{"compound": "Ca3PdAg3", "space_group": "#12", "method": "DFT (r2SCAN)", "nearest neighbours (Pd–Ag) [Å]": 2.72, "nearest neighbours (Ag–Ag) [Å]": 2.79, "nearest neighbours (Ca–Pd) [Å]": 2.99, "nearest neighbours (Ca–Ag) [Å]": 3.08}
{"compound": "Sr2PdPt3Si4", "space_group": "#115", "method": "DFT (r2SCAN)", "nearest neighbours (Pt–Si) [Å]": 2.47, "nearest neighbours (Pd–Si) [Å]": 2.49, "nearest neighbours (Sr–Si) [Å]": 3.25}
{"compound": "SrLa3Al2", "space_group": "#26", "method": "DFT (r2SCAN)", "nearest neighbours (La–Al) [Å]": 3.17, "nearest neighbours (Sr–Al) [Å]": 3.46}
{"compound": "Mo2Cu3Ga8", "space_group": "I-43d", "method": "DFT (r2SCAN)", "nearest neighbours (Cu–Ga) [Å]": 2.55, "nearest neighbours (Mo–Ga) [Å]": 2.56}
{"compound": "Sr3ScSn2O9", "space_group": "#164", "method": "DFT (r2SCAN)", "nearest neighbours (Sn–O) [Å]": 2.02, "nearest neighbours (Sc–O) [Å]": 2.06, "nearest neighbours (Sr–O) [Å]": 2.85}
{"compound": "RhPt12Sn3", "space_group": "#123", "method": "DFT (r2SCAN)", "nearest neighbours (Pt–Pt) [Å]": 2.78, "nearest neighbours (Rh–Pt) [Å]": 2.78, "nearest neighbours (Pt–Sn) [Å]": 2.82}
{"compound": "ordered Ga0.625Al0.375", "space_group": "#12", "method": "DFT (r2SCAN)", "nearest neighbours (Ga–Al) [Å]": 2.82, "nearest neighbours (Ga–Ga) [Å]": 2.86}
{"compound": "C12H16Cl2O3S", "space_group": "#2", "method": "r2SCAN+rVV10", "nearest neighbours (C–H) [Å]": 1.08, "nearest neighbours (C–C) [Å]": 1.38, "nearest neighbours (O–S) [Å]": 1.43, "nearest neighbours (C–O) [Å]": 1.47, "nearest neighbours (C–Cl) [Å]": 1.81}
{"compound": "K3NiH5", "space_group": "#127", "method": "DFT (r2SCAN)", "nearest neighbours (Ni–H) [Å]": 1.52, "nearest neighbours (K–H) [Å]": 2.65}
{"compound": "Co6GaAl5", "space_group": "Cmmm", "method": "DFT (r2SCAN)", "nearest neighbours (Co–Al) [Å]": 2.45, "nearest neighbours (Co–Ga) [Å]": 2.46}
{"compound": "BiMoO4Br", "space_group": "#12", "method": "DFT (r2SCAN)", "nearest neighbours (Mo–O) [Å]": 1.74, "nearest neighbours (Bi–O) [Å]": 2.24, "nearest neighbours (Bi–Br) [Å]": 2.77}
{"compound": "ErV2Ga4", "space_group": "#139", "method": "DFT (r2SCAN)", "nearest neighbours (Ga–Ga) [Å]": 2.58, "nearest neighbours (V–V) [Å]": 2.64, "nearest neighbours (Er–Ga) [Å]": 2.83}